HSEsol run on cubic Cl2 Cs1 Tl1 in Fm-3m, cubic finished: formation energy from the elements = -1.53 eV/atom
r2SCAN+rVV10 run on orthorhombic Cd1 Co1 Te2 in Pmc21, orthorhombic finished: formation energy from the elements = -0.21 eV/atom
r2SCAN+U run on rhombohedral Cr1 Mn2 Nb1 O6 in R3, rhombohedral finished: formation energy from the elements = -2.48 eV/atom
vdW-DF3-opt2 run on alpha-PtO2 in P-3m1, trigonal finished: formation energy from the elements = -0.60 eV/atom [measured: PtO2 (phase not stated): formation enthalpy = -134 kJ/mol, or -0.464 eV/atom (298 K)]